Calculated properties

Formula; Space group; Method; Result
monoclinic Pb2VF8; C2/m; r2SCAN+U; "electrons per atom (filled shells, F 2p) 5.6; band centre from the valence band top (filled shells, F 2p) -3.77 eV"
monoclinic Ag6Sn5; C2/c; r2SCAN; "electrons per atom (filled shells, Ag 4d) 9.8; band centre from the Fermi level (filled shells, Ag 4d) -5.28 eV; electrons per atom (filled shells, Sn 5s) 1.7; band centre from the Fermi level (filled shells, Sn 5s) -7.07 eV; electrons per atom (filled shells, Sn 5p) 2.7; band centre from the Fermi level (filled shells, Sn 5p) -2.93 eV"
triclinic KC4N3; P-1; r2SCAN; "electrons per atom (filled shells, K 3p) 6.0; band centre from the valence band top (filled shells, K 3p) -12.06 eV; electrons per atom (filled shells, C 2p) 2.5; band centre from the valence band top (filled shells, C 2p) -5.39 eV; electrons per atom (filled shells, N 2p) 3.6; band centre from the valence band top (filled shells, N 2p) -3.62 eV"
monoclinic Ba5As; C2/m; r2SCAN; "electrons per atom (filled shells, Ba 5p) 6.0; band centre from the Fermi level (filled shells, Ba 5p) -14.79 eV; electrons per atom (filled shells, As 4s) 1.9; band centre from the Fermi level (filled shells, As 4s) -10.13 eV; electrons per atom (filled shells, As 4p) 5.0; band centre from the Fermi level (filled shells, As 4p) -2.27 eV"
orthorhombic YVO2(SeO3)2; Aem2; r2SCAN; "electrons per atom (filled shells, Y 4d) 1.1; band centre from the valence band top (filled shells, Y 4d) -3.95 eV; electrons per atom (filled shells, V 3d) 2.9; band centre from the valence band top (filled shells, V 3d) -3.70 eV; electrons per atom (filled shells, Se 4p) 2.0; band centre from the valence band top (filled shells, Se 4p) -5.40 eV"
cubic Mg5Zn24; I-43m; r2SCAN; "electrons per atom (filled shells, Zn 3d) 10; band centre from the Fermi level (filled shells, Zn 3d) -7.79 eV"
CaNiPdP2; I-4m2; r2SCAN; "electrons per atom (filled shells, Ni 3d) 9.0; band centre from the Fermi level (filled shells, Ni 3d) -1.90 eV; electrons per atom (filled shells, Pd 4d) 9.3; band centre from the Fermi level (filled shells, Pd 4d) -4.18 eV; electrons per atom (filled shells, P 3p) 3.9; band centre from the Fermi level (filled shells, P 3p) -4.73 eV"
monoclinic C10H7N5O2; Cc; r2SCAN+rVV10; "electrons per atom (filled shells, C 2p) 2.6; band centre from the valence band top (filled shells, C 2p) -5.40 eV; electrons per atom (filled shells, H 1s) 0.6; band centre from the valence band top (filled shells, H 1s) -6.89 eV; electrons per atom (filled shells, O 2p) 4.4; band centre from the valence band top (filled shells, O 2p) -4.22 eV"
monoclinic Ti2Mn4Ge3C3; C2/c; r2SCAN; "electrons per atom (filled shells, Ti 3d) 2.9; band centre from the Fermi level (filled shells, Ti 3d) -2.99 eV; electrons per atom (filled shells, Mn 3d) 5.6; band centre from the Fermi level (filled shells, Mn 3d) -2.96 eV; electrons per atom (filled shells, Ge 4s) 1.5; band centre from the Fermi level (filled shells, Ge 4s) -8.98 eV"
tetragonal Mg4Zr3; I4/mmm; r2SCAN; "electrons per atom (filled shells, Zr 4d) 3.3; band centre from the Fermi level (filled shells, Zr 4d) -1.43 eV"
monoclinic Pb4TiO6; Cc; r2SCAN; "electrons per atom (filled shells, Pb 6s) 1.8; band centre from the valence band top (filled shells, Pb 6s) -5.81 eV; electrons per atom (filled shells, Pb 6p) 1.1; band centre from the valence band top (filled shells, Pb 6p) -2.71 eV; electrons per atom (filled shells, Ti 3d) 2.1; band centre from the valence band top (filled shells, Ti 3d) -3.00 eV"
triclinic C12H15ClN2O2S; P-1; r2SCAN+rVV10; "electrons per atom (filled shells, C 2p) 2.7; band centre from the valence band top (filled shells, C 2p) -4.77 eV; electrons per atom (filled shells, H 1s) 0.7; band centre from the valence band top (filled shells, H 1s) -5.50 eV; electrons per atom (filled shells, O 2p) 4.7; band centre from the valence band top (filled shells, O 2p) -2.26 eV"
orthorhombic CuAsTe; Pnma; r2SCAN; "electrons per atom (filled shells, Cu 3d) 9.8; band centre from the Fermi level (filled shells, Cu 3d) -2.88 eV; electrons per atom (filled shells, As 4s) 1.8; band centre from the Fermi level (filled shells, As 4s) -11.55 eV; electrons per atom (filled shells, As 4p) 3.3; band centre from the Fermi level (filled shells, As 4p) -4.08 eV"
trigonal RbHgGaF6; P312; r2SCAN; "electrons per atom (filled shells, Ga 4p) 0.5; band centre from the valence band top (filled shells, Ga 4p) -3.26 eV; electrons per atom (filled shells, F 2p) 5.7; band centre from the valence band top (filled shells, F 2p) -2.01 eV"
K2LiTiAs2; Ibam; r2SCAN+rVV10; "electrons per atom (filled shells, As 4p) 4.5; band centre from the valence band top (filled shells, As 4p) -2.11 eV"
orthorhombic LaGe2; Cmmm; r2SCAN; "electrons per atom (filled shells, Ge 4p) 2.7; band centre from the Fermi level (filled shells, Ge 4p) -3.24 eV"
monoclinic KNa2SnF8; P2/m; r2SCAN; "electrons per atom (filled shells, K 3p) 6.0; band centre from the valence band top (filled shells, K 3p) -9.14 eV; electrons per atom (filled shells, Sn 5s) 0.5; band centre from the valence band top (filled shells, Sn 5s) -5.03 eV; electrons per atom (filled shells, Sn 5p) 0.7; band centre from the valence band top (filled shells, Sn 5p) -2.75 eV"
NbFeB; Pnma; r2SCAN; "electrons per atom (filled shells, Nb 4d) 4.2; band centre from the Fermi level (filled shells, Nb 4d) -2.90 eV; electrons per atom (filled shells, Fe 3d) 6.7; band centre from the Fermi level (filled shells, Fe 3d) -2.74 eV; electrons per atom (filled shells, B 2p) 2.7; band centre from the Fermi level (filled shells, B 2p) -3.49 eV"
Pb3O2(SO4); P21/m; r2SCAN+rVV10; "electrons per atom (filled shells, Pb 6s) 1.8; band centre from the valence band top (filled shells, Pb 6s) -5.60 eV; electrons per atom (filled shells, Pb 6p) 1.0; band centre from the valence band top (filled shells, Pb 6p) -2.89 eV; electrons per atom (filled shells, S 3p) 1.2; band centre from the valence band top (filled shells, S 3p) -7.04 eV"
tetragonal BaNi2Si2; P4/nmm; r2SCAN; "electrons per atom (filled shells, Ba 5p) 6.0; band centre from the Fermi level (filled shells, Ba 5p) -13.42 eV; electrons per atom (filled shells, Ni 3d) 8.9; band centre from the Fermi level (filled shells, Ni 3d) -2.22 eV; electrons per atom (filled shells, Si 3p) 3.2; band centre from the Fermi level (filled shells, Si 3p) -3.20 eV"
monoclinic Zr6CO2N3; C2/m; r2SCAN; "electrons per atom (filled shells, Zr 4d) 2.6; band centre from the Fermi level (filled shells, Zr 4d) -4.14 eV; electrons per atom (filled shells, C 2p) 3.3; band centre from the Fermi level (filled shells, C 2p) -4.02 eV; electrons per atom (filled shells, O 2p) 5.0; band centre from the Fermi level (filled shells, O 2p) -6.97 eV"
W3Mo; P4/mmm; r2SCAN; "electrons per atom (filled shells, W 5d) 4.9; band centre from the Fermi level (filled shells, W 5d) -3.17 eV; electrons per atom (filled shells, Mo 4d) 5.2; band centre from the Fermi level (filled shells, Mo 4d) -3.12 eV"
hexagonal Y3Mg3RhCuGa; P-6; r2SCAN; "electrons per atom (filled shells, Ga 4s) 1.3; band centre from the Fermi level (filled shells, Ga 4s) -6.28 eV; electrons per atom (filled shells, Ga 4p) 2.9; band centre from the Fermi level (filled shells, Ga 4p) -1.73 eV"
triclinic C11H11Cl4N3OPd; P-1; r2SCAN+rVV10; "electrons per atom (filled shells, Pd 4d) 8.8; band centre from the valence band top (filled shells, Pd 4d) -1.42 eV; electrons per atom (filled shells, C 2p) 2.5; band centre from the valence band top (filled shells, C 2p) -5.66 eV; electrons per atom (filled shells, O 2p) 4.6; band centre from the valence band top (filled shells, O 2p) -3.70 eV"
orthorhombic CeEuAgTe3; Cmcm; r2SCAN+rVV10; "electrons per atom (filled shells, Ag 4d) 9.8; band centre from the valence band top (filled shells, Ag 4d) -5.05 eV; electrons per atom (filled shells, Ce 5d) 1.9; electrons per atom (filled shells, Ce 4f) 1.3; band centre from the valence band top (filled shells, Ce 4f) -0.49 eV; electrons per atom (filled shells, Eu 5d) 1.4"
hexagonal Mn3Cu4Ge2; P-62m; r2SCAN; "electrons per atom (filled shells, Mn 3d) 5.7; band centre from the Fermi level (filled shells, Mn 3d) -3.04 eV; electrons per atom (filled shells, Cu 3d) 9.7; band centre from the Fermi level (filled shells, Cu 3d) -3.29 eV; electrons per atom (filled shells, Ge 4s) 1.5; band centre from the Fermi level (filled shells, Ge 4s) -9.45 eV"
tetragonal Sr2Pt3AuIn4; P-4m2; r2SCAN; "electrons per atom (filled shells, In 5p) 2.2; band centre from the Fermi level (filled shells, In 5p) -2.98 eV"
monoclinic Ti4GaSn; C2/m; r2SCAN; "electrons per atom (filled shells, Sn 5s) 1.3; band centre from the Fermi level (filled shells, Sn 5s) -8.16 eV; electrons per atom (filled shells, Sn 5p) 3.1; band centre from the Fermi level (filled shells, Sn 5p) -3.15 eV"
tetragonal VFePd2; P4/mmm; r2SCAN; "electrons per atom (filled shells, V 3d) 3.8; band centre from the Fermi level (filled shells, V 3d) -1.95 eV; electrons per atom (filled shells, Fe 3d) 6.5; band centre from the Fermi level (filled shells, Fe 3d) -3.46 eV; electrons per atom (filled shells, Pd 4d) 9.3; band centre from the Fermi level (filled shells, Pd 4d) -3.76 eV"
tetragonal YFe2Ga2B; P4/mmm; r2SCAN; "electrons per atom (filled shells, Ga 4p) 2.3; band centre from the Fermi level (filled shells, Ga 4p) -3.21 eV; electrons per atom (filled shells, B 2p) 2.6; band centre from the Fermi level (filled shells, B 2p) -3.47 eV"
BaEr2CuO5; Pnma; r2SCAN+U; "electrons per atom (filled shells, Ba 5p) 5.9; band centre from the valence band top (filled shells, Ba 5p) -10.93 eV; electrons per atom (filled shells, Er 5d) 1.3; band centre from the valence band top (filled shells, Er 5d) -2.75 eV; electrons per atom (filled shells, Cu 3d) 9.2; band centre from the valence band top (filled shells, Cu 3d) -3.53 eV"
Sc3ZrTi2N6; C2/m; r2SCAN; "electrons per atom (filled shells, N 2p) 4.2; band centre from the Fermi level (filled shells, N 2p) -4.68 eV"